DFT results

According to r²SCAN, an H atom (neighbours Ga at 1.54 Å (which has 3 O), Ga at 2.08 Å (4 O); nearest O at 2.28 and 2.47 Å) at an O vacancy with one H 3.7 Å away (charge 0; as H on metal; the missing O was bonded to 3 Ga; the metals nearest to the vacant site are Ga at 1.7 Å, In at 2.2 Å, In at 2.3 Å, In at 3.0 Å and Ga at 3.4 Å) in amorphous oxide of In and Ga in the atomic ratio 1:2 (remark: a learned potential made the glass; this form is never the stable one in HSE06) has a net s spin on the atom (in its PAW sphere) of 0.003 electrons. According to rev-vdW-DF2, an ordered monolayer of the phosphonic acid C18H39O3P (R-PO(OH)2 → RPO3H* + H*, R = octadecyl, H* on a surface anion) on pristine (110) face of RuO<sub>2</sub> (remark: this kind of calculation missed its lab check; r2SCAN+rVV10's magnetism here may be an artefact; at one density or more, not every molecule is bonded to the surface; at one density or more, protons moved, so the layer isn't quite the equation's product; at one density or more, without spin, though the layer may be magnetic; at one density or more, a proton has passed between the heads, so the equation gives their average form) has a packing density with the lowest energy per molecule (out of 2.55, 3.4 and 5.1) of 2.55 molecules/nm².